DFT results

- Zr2TiGe2 (No. 127): HSE06 density of states within about 0.4 eV of the Fermi level 0.641 states/eV per atom
- Y3ZrO (No. 221), neutral point defect V(O), simulation box of 40 atoms: HSEsol density of states within about 0.4 eV of the Fermi level 1.015 states/eV per atom
- Y2CuO4 (Cmce), Lu substituting for Y, 1 in 8: r²SCAN+SOC density of states within about 0.4 eV of the Fermi level 0.138 states/eV per atom
- CaPt2 (No. 194), neutral point defect B(i), simulation box of 36 atoms: HISS density of states within about 0.4 eV of the Fermi level 0.355 states/eV per atom
- Co5NiGe2Si4 (No. 25), point defect Fe(Ni), substituted fraction x = 1/4: r²SCAN density of states within about 0.4 eV of the Fermi level 0.356 states/eV per atom, spin polarisation near the Fermi level -21.08 %, net spin moment of the cell 15.69 μB, largest spin moment on one atom 1.392 μB
- Ta4MoSSe9 (R3m): HSE12s density of states within about 0.4 eV of the Fermi level 0.458 states/eV per atom
- Ni2AgCuAl6 (No. 156), neutral point defect Al(Ni) (site 1 of 2), simulation box of 40 atoms: r²SCAN density of states within about 0.4 eV of the Fermi level 0.235 states/eV per atom
- CaLa2Zn3 (No. 123), neutral point defect V(Ca), simulation box of 24 atoms: HSE06 density of states within about 0.4 eV of the Fermi level 0.641 states/eV per atom
- Zr3IrRhAuZn3 (P3), Li substituting for Zn, 1 in 9: HSE06 density of states within about 0.4 eV of the Fermi level 0.500 states/eV per atom
- Ti5Ni7 (No. 164), point defect Pd(Ni) (12-fold site), substituted fraction x = 1/21: r²SCAN density of states within about 0.4 eV of the Fermi level 1.167 states/eV per atom
- RuIr (No. 8), point defect Au(Ru) (site 5 of 5), substituted fraction x = 1/15: HSE06 density of states within about 0.4 eV of the Fermi level 0.757 states/eV per atom
- D019 Fe3Ge, point defect Ni(Ge), substituted fraction x = 1/6: HISS density of states within about 0.4 eV of the Fermi level 0.273 states/eV per atom, spin polarisation near the Fermi level -13.57 %, net spin moment of the cell 50.45 μB, largest spin moment on one atom 3.012 μB
- dititanium carbide (Ti2C) (No. 141), point defect P(C), substituted fraction x = 1/8: HSE06 density of states within about 0.4 eV of the Fermi level 0.356 states/eV per atom
- Nb5WC2N4 (Imm2), Ta substituting for Nb (site 1 of 3), 1 in 10: PBEsol density of states within about 0.4 eV of the Fermi level 0.314 states/eV per atom
- TiIrGe (No. 194), point defect Ta(Ti), substituted fraction x = 1/12: PBEsol density of states within about 0.4 eV of the Fermi level 0.606 states/eV per atom
- Zr2MoN3 (No. 12): BEEF-vdW density of states within about 0.4 eV of the Fermi level 0.329 states/eV per atom